First-principles data

| compound | case | theory | remark | adsorption energy (negative if bound) [eV] |
|---|---|---|---|---|
| ZrCl4/Ge(111)-(2×2) adatom/rest-atom reconstruction (bare) | not dissociated, surface concentration 0.60E14 cm-2 | rev-vdW-DF2//r2SCAN+rVV10 | the same calculation in r2SCAN+rVV10 missed its lab check | -0.84 |